Crystal & Symmetry & Functional & Nb 4d projected DOS at the Fermi level (states/eV per Nb atom) & Te 5s projected DOS at the Fermi level (states/eV per Te atom) & Te 5p projected DOS at the Fermi level (states/eV per Te atom) \\
\hline
Nb$_{2}$Te$_{3}$ & C2/m & r2SCAN+rVV10 & 0.68 & 0.011 & 0.20 \\